{"formula": "monoclinic ZrO₂", "case": "Ga–La complex (Ga_{Zr}–La_{Zr}), charge -1, spin 1/2, about C1 symmetry, nucleus: Zr with 7 O at 2.07 to 2.22 Å, 2.18 Å from the atom with the most spin", "xc": "DD-PBE0 on HSE06 geometries", "remark": "this charge is never the stable one", "⁹¹Zr quadrupole coupling constant C_Q [MHz]": -19.9, "spin-up minus spin-down electron count in the atom's Voronoi cell [electrons]": -0.006}
{"formula": "zircon-type ZrSiO₄", "case": "La–N complex (La_{Zr}–N_{O}), charge +1, spin 1/2, about C1 symmetry, nucleus: Zr with 7 O at 2.04 to 2.50 Å and 1 N at 2.26 Å, 2.26 Å from the atom with the most spin", "xc": "HSE06 hybrid DFT", "remark": "a lower, rearranged state exists", "⁹¹Zr quadrupole coupling constant C_Q [MHz]": 26.4, "η": 0.87, "spin-up minus spin-down electron count in the atom's Voronoi cell [electrons]": 0.004, "net s-electron spin within the atom's projector augmented-wave sphere [electrons]": -0.001, "integrated p spin density inside the atomic PAW sphere [electrons]": 0.001, "d contribution to the site's PAW-sphere spin magnetisation [electrons]": 0.001}
{"formula": "monoclinic HfO2", "sg": "P21/c", "case": "Ta on Hf's site next to Zr on Hf's site, charge 0, spin 1/2, about C1 symmetry, nucleus: Zr with 7 O at 2.04 to 2.28 Å, part of the defect, 3.4 Å from the atom with the most spin", "xc": "DD-PBE0 on HSE06 geometries", "remark": "not checked against measurements", "⁹¹Zr quadrupole coupling constant C_Q [MHz]": -20.2}
{"formula": "HfZrO₄", "sg": "Pc", "case": "Al–F complex (Al_{Zr}–F_{O}), polar orthorhombic phase, Hf and Zr in alternate (001) planes, charge +1, spin 1/2, on the O site with 2 Hf and 1 Zr at a mean 2.11 Å, about C1 symmetry, nucleus: Zr with 7 O at 2.08 to 2.26 Å, 3.6 Å from the atom with the most spin", "xc": "r²SCAN on HSE06 geometries", "remark": "a lower, rearranged state exists", "⁹¹Zr quadrupole coupling constant C_Q [MHz]": -15.7, "spin-up minus spin-down electron count in the atom's Voronoi cell [electrons]": -0.002}
{"formula": "AlN", "case": "O–Zr complex (O_{N}–Zr_{Al}), charge +1, spin 1/2, about Cs symmetry, nucleus: Zr with 4 N at 2.04 to 2.69 Å and 1 O at 2.20 Å, part of the defect and with the most spin", "xc": "HSE06 hybrid DFT", "remark": "not checked against measurements", "⁹¹Zr quadrupole coupling constant C_Q [MHz]": 17.4, "η": 0.77}